Computed values

Crystal; Space group; System; Method; Result
tetragonal CuAlSiSe4; I-4, no. 82; biaxial ε∥ = -3%, (001) plane; PET-OMat-S (machine-learned potential); lowest ω_opt(Γ) (< 0 if imaginary) 74.52 1/cm
trigonal ordered Mg0.5Zn0.5O; P3m1, no. 156; -; SevenNet-l3i5 (machine-learned potential); relative energy vs. the Cm polymorph -3.32 meV/atom